DFT results

According to r2SCAN+rVV10, Pt substituting for Zn in ZnO (space group F-43m) (1 in 16) (remark: doubtful) has a calculated widest gap near the Fermi level of 0.409 eV. Experiment gives undoped ZnO (zinc blende, F-43m) a band gap of 3.27 eV. At the HSE06 level, the neutral Cd vacancy in cubic CdO (space group Pm-3n, #223) (24-atom cell, Cd-rich) (remark: doubtful: it includes the strain energy of another functional's geometry) shows a formation energy of 5.82 eV.